DFT results

orthorhombic InAl$_{2}$ScN$_{4}$ in Pmmm was studied in MACE-MPA-0+D3(BJ) (machine-learned potential), where its Voigt–Reuss–Hill shear modulus equals 142.0 GPa, its Young's modulus E in the Hill approximation equals 357.1 GPa, its frequency of the highest optical mode at Γ in the computed cell equals 699.3 cm^-1, its isotropic Poisson ratio (VRH) equals 0.258, its longitudinal sound velocity v$_{l}$ (polycrystalline) equals 8.960 km/s and its shear sound speed (polycrystalline) equals 5.120 km/s.
Within PET-OMAD-S (machine-learned potential), cubic Sn$_{14}$GeC in F-43m is found to have a Voigt–Reuss–Hill shear modulus of 17.42 GPa, a Young's modulus E in the Hill approximation of 46.40 GPa, a frequency of the highest optical mode at Γ in the computed cell of 398.3 cm^-1 and a Sn$_{7}$Ge–Sn$_{7}$C mixing energy (P-43m endmembers as reference) of 13.17 meV/atom.
TaWCN in Pmm2 was studied in SevenNet-0 (machine-learned potential), where its Voigt–Reuss–Hill shear modulus equals 112.8 GPa, its Young's modulus E in the Hill approximation equals 299.6 GPa and its isotropic Poisson ratio (VRH) equals 0.328.
Al4BAs5 in Imm2 was studied in SevenNet-0 (machine-learned potential), where its Voigt–Reuss–Hill shear modulus equals 33.34 GPa, its Young's modulus E in the Hill approximation equals 86.49 GPa, its frequency of the highest optical mode at Γ in the computed cell equals 565.8 cm^-1, its isotropic Poisson ratio (VRH) equals 0.297, its empirically estimated Vickers hardness equals 5.034 GPa and its longitudinal sound velocity v$_{l}$ (polycrystalline) equals 5.495 km/s.
CoNi2RuSi8 in P4/mmm was studied in PET-OMat-S (machine-learned potential), where its Voigt–Reuss–Hill shear modulus equals 48.51 GPa, its Young's modulus E in the Hill approximation equals 132.1 GPa, its frequency of the highest optical mode at Γ in the computed cell equals 410.6 cm^-1, its Ni$_{3}$RuSi$_{8}$–Co$_{3}$RuSi$_{8}$ mixing energy (Pm-3m endmembers as reference) equals -9.826 meV/atom and its isotropic Poisson ratio (VRH) equals 0.361.
KYCdN2 in P-4m2 was studied in DFT-r2SCAN, where its Voigt–Reuss–Hill shear modulus equals 20.54 GPa, its Young's modulus E in the Hill approximation equals 53.30 GPa, its C$_{11}$ equals 104.2 GPa, its C$_{12}$ equals 59.58 GPa, its C$_{13}$ equals 10.48 GPa and its C$_{33}$ equals 60.41 GPa.
cubic ordered Mg$_{0.25}$Zn$_{0.75}$O in P-43m was studied in PET-MAD-S 1.6 (machine-learned potential), where its Voigt–Reuss–Hill shear modulus equals 42.13 GPa, its Young's modulus E in the Hill approximation equals 114.9 GPa and its ZnO–MgO mixing energy (F-43m endmembers as reference) equals -4.195 meV/atom.
GaBP2 in R3m was studied in DFT (LDA), where its Voigt–Reuss–Hill shear modulus equals 84.06 GPa, its Young's modulus E in the Hill approximation equals 203.4 GPa, its C$_{11}$ equals 222.3 GPa, its C$_{12}$ equals 54.36 GPa and its C$_{13}$ equals 53.00 GPa.
Within PET-OMAD-S (machine-learned potential), Au2Tl3Ga in Fmm2 is found to have a Voigt–Reuss–Hill shear modulus of 7.22 GPa, a Young's modulus E in the Hill approximation of 20.63 GPa, a frequency of the highest optical mode at Γ in the computed cell of 139.1 cm^-1, an isotropic Poisson ratio (VRH) of 0.429, a longitudinal sound velocity v$_{l}$ (polycrystalline) of 2.104 km/s and a shear sound speed (polycrystalline) of 0.741 km/s.
SnPtS2Se2 in Imm2 was studied in PET-MAD-S 1.6 (machine-learned potential), where its Voigt–Reuss–Hill shear modulus equals 26.06 GPa, its Young's modulus E in the Hill approximation equals 65.36 GPa and its isotropic Poisson ratio (VRH) equals 0.254.
tetragonal Sc$_{2}$AsPO$_{8}$ in I-4m2 was studied in SevenNet-l3i5+D3(BJ) (machine-learned potential), where its Voigt–Reuss–Hill shear modulus equals 72.82 GPa, its Young's modulus E in the Hill approximation equals 189.5 GPa, its frequency of the highest optical mode at Γ in the computed cell equals 1019 cm^-1, its ScPO$_{4}$–ScAsO$_{4}$ mixing energy (I41/amd endmembers as reference) equals 4.815 meV/atom, its isotropic Poisson ratio (VRH) equals 0.301 and its longitudinal sound velocity v$_{l}$ (polycrystalline) equals 7.998 km/s.
Within MACE-MPA-0+D3(BJ) (machine-learned potential), MgCdAlGa3O8 in R3m is found to have a Voigt–Reuss–Hill shear modulus of 65.30 GPa, a Young's modulus E in the Hill approximation of 173.3 GPa, a frequency of the highest optical mode at Γ in the computed cell of 739.5 cm^-1 and a MgCdGa$_{4}$O$_{8}$–MgCdAl$_{4}$O$_{8}$ mixing energy (F-43m endmembers as reference) of 4.103 meV/atom.
monoclinic InCsTe$_{3}$ in P2$_{1}$/c was studied in PET-OMat-S (machine-learned potential), where its Voigt–Reuss–Hill shear modulus equals 2.73 GPa and its Young's modulus E in the Hill approximation equals 7.03 GPa.
Within PET-OMat-S (machine-learned potential), BaCaW2O8 in I-4, tetragonal is found to have a Voigt–Reuss–Hill shear modulus of 24.00 GPa, a Young's modulus E in the Hill approximation of 63.70 GPa, a C$_{11}$ of 104.6 GPa, a C$_{12}$ of 50.01 GPa, a C$_{13}$ of 41.04 GPa and a C$_{33}$ of 84.25 GPa.
Within PET-OMat-S (machine-learned potential), InGaAl4N6 in Cm is found to have a Voigt–Reuss–Hill shear modulus of 102.8 GPa, a Young's modulus E in the Hill approximation of 257.4 GPa, a frequency of the highest optical mode at Γ in the computed cell of 787.0 cm^-1 and a GaAl$_{2}$N$_{3}$–InAl$_{2}$N$_{3}$ mixing energy (Cm endmembers as reference) of 0.917 meV/atom.
orthorhombic NiCoB$_{2}$ in Amm2 was studied in PET-OMat-S (machine-learned potential), where its Voigt–Reuss–Hill shear modulus equals 121.5 GPa, its Young's modulus E in the Hill approximation equals 317.7 GPa, its isotropic Poisson ratio (VRH) equals 0.308, its longitudinal sound velocity v$_{l}$ (polycrystalline) equals 7.742 km/s, its shear sound speed (polycrystalline) equals 4.078 km/s and its Debye temperature Θ$_{D}$ from the average sound velocity equals 681.2 K.